{"formula": "Ba2Pt6GaGe", "sg": "R-3m", "case": "K substituting for Ba, 1 in 6", "xc": "BEEF-vdW", "density of states within about 0.4 eV of the Fermi energy [states/eV per atom]": 0.393}
{"formula": "SrPd2Si2(100) surface", "sg": "I4/mmm", "case": "10.7 Å thick", "xc": "SevenNet-l3i5 (machine-learned potential)", "surface energy γ [J/m^2]": 0.8}
{"formula": "Zr5Ru4Ni", "sg": "P4/mmm", "xc": "DFT-PBEsol", "K0 [GPa]": 185}
{"formula": "Zr4Ru5Ga", "sg": "P4/mmm", "xc": "DFT (r2SCAN)", "a-axis lattice constant [Å]": 3.236, "cell parameter along the c axis [Å]": 15.85}
{"formula": "CaCuAs", "sg": "I41md", "case": "(110) surface, 7.2 Å film", "xc": "DFT (LDA)", "remark": "doubtful: it includes the strain energy of another functional's geometry", "surface energy γ [J/m^2]": 1.0}
{"formula": "Sc8MnFeCu6", "sg": "Fmmm", "xc": "N12", "magnetic moment [μB per atom]": 0.2}
{"formula": "SrMgSe2", "sg": "R-3m", "xc": "HISS", "calculated VBM–CBM gap [eV]": 3.6}
{"formula": "Ti3Sn", "sg": "Pm-3n", "xc": "MS-B86bl", "density of states within about 0.4 eV of the Fermi energy [states/eV per atom]": 1.457}
{"formula": "ordered Cd0.5Hg0.5Te(110) surface", "sg": "I-42d", "case": "6.9 Å thick", "xc": "HISS", "E_vac − E_CBM [eV]": 3.7}
{"formula": "CdI2-type silicon disulfide", "sg": "P-3m1", "case": "niobium replacing silicon, substituted fraction x = 1/9", "xc": "HSE06+D3(BJ)", "remark": "doubtful: it includes the strain energy of another functional's geometry", "substitutional energy [eV]": 0.2}
{"formula": "Ba3ZrRu2O9", "sg": "P6_3/mmc", "case": "neutral barium monovacancy (site 2 of 2), 30 atoms per supercell, pure elements as reference", "xc": "PET-OMAD-S (machine-learned potential)", "energy of formation [eV]": 6.1}
{"formula": "Na5MoNO4", "sg": "Cmcm", "case": "carbon replacing nitrogen, substituted fraction x = 1/4", "xc": "DFT (LDA)", "cell spin magnetic moment [Bohr magnetons]": 1}